DFT results

HSE06 gives the Ga_Zn defect in tetragonal intermetallic Ca₂Ag₅Zn₂ (P4/mmm) (1 of 8 replaced) an energy of substitution of -0.3 eV. OFR2 gives the Tl_Al defect (site 1 of 2) in tetragonal ordered RhIn₀.₂Al₀.₈ (P4/mmm) (1 of 16 replaced) (remark: doubtful: it includes the strain energy of another functional's geometry) an energy of substitution of 3.4 eV. r2SCAN+D4 gives the In_Bi defect (next to 2 S and 4 Te) in triclinic Bi₂Sb₄STe₈ (P1) (1 of 4 replaced) an energy of substitution of -0.4 eV. r²SCAN gives the Nb_Se defect in triclinic Na₂H₄NiSe₂O₁₀ (P1̄) (1 of 4 replaced) (remark: doubtful: two programs disagree under PBEsol) an energy of substitution of -5.4 eV. r2SCAN+SOC predicts that the Cd_Zr defect in tetragonal cobalt zirconium silicide Co₂ZrSi₂ (I4/mmm) (1 of 5 replaced) has an energy of substitution of 3.8 eV. PBEsol predicts that the Se_As defect in rhombohedral ordered LaAs₀.₅Sb₀.₅ (R3̄m) (1 of 7 replaced) has an energy of substitution of -1.3 eV. HSE06 predicts that the Ta_Ti defect (10-fold site) in rhombohedral titanium platinum nickel silicide Ti₂PtNiSi₂ (R3m) (1 of 8 replaced) (remark: doubtful: it includes the strain energy of another functional's geometry) has an energy of substitution of 1.4 eV. r2SCAN+SOC predicts that the Mo_Sc defect (15-fold site) in hexagonal scandium silicide Sc₅Si₃ (P6₃/mcm) (1 of 20 replaced) (remark: doubtful: it includes the strain energy of another functional's geometry) has an energy of substitution of 1.5 eV. r2SCAN+D3(BJ) gives P substituting for O (3-fold site) in Zn2WO4 (C2/c) (1 in 16) an energy of substitution of 5.4 eV. rVV10 predicts that the Be_Al defect (site 2 of 2) in trigonal Ga₂Al₂As₃Sb (P3m1) (1 of 8 replaced) (remark: doubtful: it includes the strain energy of another functional's geometry) has an energy of substitution of 0.8 eV. r2SCAN+SOC gives the S_Ge defect in zinc-blende Si₀.₅Ge₀.₅ (1 of 27 replaced) (remark: doubtful: it includes the strain energy of another functional's geometry) an energy of substitution of 1.5 eV. MACE-MPA-0 (machine-learned potential) gives the S_B defect in orthorhombic ruthenium diboride (Pmmn) (1 of 16 replaced) an energy of substitution of 2.0 eV.